matlockite-type BaHCl(100) slab, 4.4 Å thick by PBE+D3 (remark: doubtful: it includes the strain energy of another functional's geometry) → E_surf 0.49 J/m2